Crystal & Space group & Case & Method & Remark & Result \\
\hline
Co2PdSi2 & P4/mbm & - & r2SCAN+rVV10 & - & N(E) within ~0.2 eV of E_F 0.517 states/eV per atom \\
tetragonal MoCo2Pt & #123 & - & optB86b-vdW+SOC & - & N(E) within ~0.2 eV of E_F 1.315 states/eV per atom; highest spin magnetic moment among all atomic sites 0.209 Bohr magnetons; highest atom-resolved orbital moment m_L in absolute value 0.011 Bohr magnetons \\
tetragonal Sc3CoAg2 & #123 & (001) in-plane biaxial strain of +2.25%, no out-of-plane cell relaxation & DFT (PBEsol) & - & N(E) within ~0.2 eV of E_F 0.856 states/eV per atom; spin polarization near the Fermi level 0.36 %; highest spin magnetic moment among all atomic sites 0.761 Bohr magnetons; magnetocrystalline anisotropy energy (MAE, easy axis positive) 0.008 meV/atom; magnetocrystalline anisotropy constant K (K > 0 for an easy axis) 0.070 MJ/m³; μ_orb of the most magnetic element 0.046 Bohr magnetons \\
orthorhombic V2FeIr3 & #65 & - & PBEsol+SOC & doubtful & N(E) within ~0.2 eV of E_F 0.768 states/eV per atom; highest spin magnetic moment among all atomic sites 1.888 Bohr magnetons; highest atom-resolved orbital moment m_L in absolute value 0.044 Bohr magnetons \\
monoclinic ZrPt2Se4Te2 & #8 & - & rev-vdW-DF2 & - & N(E) within ~0.2 eV of E_F 0.249 states/eV per atom \\
InGaP2 & Cmmm & - & DFT (PBEsol) & - & N(E) within ~0.2 eV of E_F 0.376 states/eV per atom \\
cubic ZrRuMnAl & #216 & - & DFT (PBEsol) & - & N(E) within ~0.2 eV of E_F 1.099 states/eV per atom; average Fermi velocity 1.679 10⁵ m/s; spin polarization near the Fermi level -90.62 %; highest spin magnetic moment among all atomic sites 1.960 Bohr magnetons; magnetocrystalline anisotropy energy (MAE, easy axis positive) 0.000 meV/atom; magnetocrystalline anisotropy constant K (K > 0 for an easy axis) 0.000 MJ/m³ \\
orthorhombic HfTiV2N4 & #25 & uniaxial strain ε = -0.8% along [001] & DFT (PBEsol) & - & N(E) within ~0.2 eV of E_F 0.606 states/eV per atom; strain energy E_s 0.836 meV/atom; uniaxial normal stress (compression negative) -3.317 GPa \\
monoclinic Mn2CoS2O4 & #8 & - & rVV10 & - & N(E) within ~0.2 eV of E_F 0.419 states/eV per atom; highest spin magnetic moment among all atomic sites 2.596 Bohr magnetons \\
cubic Mg2Sc6O & #225 & biaxial ε_∥ = -4.5%, (110) plane & DFT (r2SCAN) & - & N(E) within ~0.2 eV of E_F 0.940 states/eV per atom; strain energy E_s 42.65 meV/atom; direction-averaged in-plane stress σ_ip (positive for tension) -7.663 GPa \\
Ti2AlC MAX phase & #194 & - & DFT (r2SCAN) & - & N(E) within ~0.2 eV of E_F 0.323 states/eV per atom \\
hexagonal PuGa2 & #191 & - & DFT-LDA & doubtful: it relaxed to a cell whose proportions differ from the given one's by over 8% & N(E) within ~0.2 eV of E_F 1.804 states/eV per atom; average Fermi velocity 1.746 10⁵ m/s; spin polarization near the Fermi level 69.44 %; highest spin magnetic moment among all atomic sites 4.689 Bohr magnetons \\
La2Pd2Tl & P4/mbm & at 4.5 GPa & DFT (PBEsol) & doubtful & N(E) within ~0.2 eV of E_F 0.531 states/eV per atom \\
trigonal Ge3S4Te2 & #156 & biaxial ε_∥ = -0.5%, (0001) plane & HSE06+D3(BJ) & - & N(E) within ~0.2 eV of E_F 0.348 states/eV per atom \\
orthorhombic BaRu2Ge2 & #70 & biaxial ε_∥ = +3%, (010) plane & DFT (PBEsol) & - & N(E) within ~0.2 eV of E_F 0.298 states/eV per atom; strain energy E_s 18.61 meV/atom; direction-averaged in-plane stress σ_ip (positive for tension) 4.543 GPa \\
cubic Ru5Rh3 & #229 & fixed Ru5Co3 cell & hybrid DFT (HSE06) & - & N(E) within ~0.2 eV of E_F 0.817 states/eV per atom; spin polarization near the Fermi level -12.51 %; highest spin magnetic moment among all atomic sites 1.743 Bohr magnetons \\
TiV4Mo & Cmmm & - & WC & - & N(E) within ~0.2 eV of E_F 1.301 states/eV per atom \\
orthorhombic TiMnFePt & #47 & uniaxial strain ε = -1.2% along [001] & DFT (r2SCAN) & doubtful & N(E) within ~0.2 eV of E_F 0.577 states/eV per atom; average Fermi velocity 3.084 10⁵ m/s; spin polarization near the Fermi level -78.28 %; highest spin magnetic moment among all atomic sites 3.602 Bohr magnetons; strain energy E_s 0.521 meV/atom; uniaxial normal stress (compression negative) -0.476 GPa \\
A15 triniobium tin & #223 & - & AM05 & - & N(E) within ~0.2 eV of E_F 1.495 states/eV per atom \\
trigonal Mg2CdS2Te & #156 & - & SCAN & - & N(E) within ~0.2 eV of E_F 0.060 states/eV per atom \\
HfTaMo2Ge2 & P4mm & - & DFT (r2SCAN) & - & N(E) within ~0.2 eV of E_F 0.669 states/eV per atom \\
orthorhombic Au4Pt3 & #44 & - & GAM & - & N(E) within ~0.2 eV of E_F 0.690 states/eV per atom \\
monoclinic NbAl6 & #12 & uniaxial strain ε = -1.6% along [001] & r2SCAN+SOC & - & N(E) within ~0.2 eV of E_F 0.466 states/eV per atom \\
trigonal Na2PdNiH6 & #164 & - & TPSS & - & N(E) within ~0.2 eV of E_F 0.126 states/eV per atom \\